Simulation summary

Formula & Symmetry & Case & Method & Cell volume per atom [Å3/atom] \\
\hline
Hf$_2$CrMn$_3$ & R-3m & -0.75% uniaxial deformation along [1-100] & GGA-PBEsol & 13.8 \\